First-principles data

When Pt2CuIn intermetallic [I4/mmm] is calculated with PET-OMat-S (machine-learned potential) (remark: without LO-TO splitting), the top optical phonon is 187 cm-1. When Ir4Co intermetallic [R-3m] is calculated with r2SCAN (remark: without LO-TO splitting), the top optical phonon is 272 cm-1. We ran EAM (force field) on FeNi5 intermetallic [P4/mmm] (remark: without LO-TO splitting) and found that its top optical phonon is 448 cm-1. We ran PBEsol on HfZrMoZn intermetallic [F-43m] (remark: without LO-TO splitting) and found that its top optical phonon is 195 cm-1. When strontium lead sulfide (Sr4PbS5) [I4/m] is calculated with PBEsol (remark: without LO-TO splitting), the top optical phonon is 222 cm-1. We ran PBEsol on CoCu3Al4 intermetallic [P4/mmm] (remark: without LO-TO splitting) and found that its top optical phonon is 370 cm-1. We ran PET-MAD-S 1.6+D3(BJ) (machine-learned potential) on HfSSe3Zr [Cm] (remark: without LO-TO splitting) and found that its top optical phonon is 299 cm-1. When BCaNRu [P4/nmm] is calculated with PBEsol (remark: without LO-TO splitting), the top optical phonon is 1303 cm-1. We ran SevenNet-l3i5 (machine-learned potential) on ScZr5N6 [C2/m] (remark: without LO-TO splitting) and found that its top optical phonon is 468 cm-1. When Cr5Co intermetallic [Cmmm] is calculated with MEAM (force field) (remark: without LO-TO splitting), the top optical phonon is 258 cm-1. We ran PBEsol on barium thallium antimonide (BaTlSb) [P63mc] (remark: without LO-TO splitting) and found that its top optical phonon is 121 cm-1. We ran MACE-MPA-0 (machine-learned potential) on calcium lanthanum copper telluride (CaLaCuTe3) [P21/m] (remark: without LO-TO splitting) and found that its top optical phonon is 151 cm-1.